Calculated properties

At the r2SCAN meta-GGA level, In4AlGa5As8Bi2 in C2 shows an energy of mixing from In2Al3As4Bi and In2Ga3As4Bi in the I-4m2 structure of 4.633 meV/atom.